We ran DFT-PBE on NbTaAsP (Cm, No. 8) (superlattice with 1/1 periodicity) and found that its mean Nb–neighbor distance (6 nearest neighbors) is 2.588 Å and its mean Ta–neighbor distance (6 nearest neighbors) is 2.589 Å.